Computed values

Task: estimate the RPBE ΔSCF on r2SCAN+rVV10 geometries result for a surface W atom (bonded to 10 W, and to S of the adsorbate; level with the adsorbate-free surface's top heavy atom) beside intact adsorbed thiophene on uncovered (110) face of tungsten (coverage 0.88 per nm²) (remark: its lab check passed, but had no case like this; at best metastable, as a reacted form is lower).
Answer: core-level W 4f7/2 binding energy (from the Fermi level, calibrated to one measured line) 31.07 eV and core-level W 4f7/2 binding-energy shift (relative to the substrate's own line) -0.33 eV

Task: estimate the r2SCAN ΔSCF result for a W atom (bonded to 2 O at 2.04 to 2.09 Å and 8 W at 2.64 to 3.26 Å; in the electrode's outer plane) in a stack of amorphous HfO2 between W(110) electrodes with 6.2 more O per nm² (remark: atoms' shifts narrowly missed their lab check; one small model of the interface; the stack has a lower, rebuilt form).
Answer: core-level W 4f7/2 binding energy (from the Fermi level, calibrated to one measured line) 31.45 eV and core-level W 4f binding-energy shift (relative to the mean line inside the electrode) 0.37 eV